Computed values

Q: What does SevenNet-0 (machine-learned potential) give for the (100) surface plane of orthorhombic FeAlF₅ (#71) (5.4 Å thin film)?
A: The specific surface energy is 0.64 J/m^2.